Computed values

At the rev-vdW-DF2//r2SCAN+rVV10 level, O3 adsorbed on amorphous SiO2 with 4.1 Si-CH3 per nm² (coverage 0.69 per nm², reacted: split into CH3O (with CH3 from the surface, unbound) and O2 (on C and Si), 1 O-O bond opened) (remark: not checked against measurements; one small patch, and a learned potential made the glass; other products may be lower) shows a ΔE_ads, reactive, from the gas phase (exothermic < 0) of -4.86 eV.

According to RPBE-D3//r2SCAN+rVV10, SiH2(NHtBu)2 adsorbed on bare Si(100), with buckled dimers (p(2×2)) (coverage 0.42 per nm², reacted: split into SiC8H21N2 (on Si) and H (on Si), 1 Si-H bond opened) (remark: the same calculation in r2SCAN+rVV10 missed its lab check; other products may be lower) has a ΔE_ads, reactive, from the gas phase (exothermic < 0) of -2.83 eV.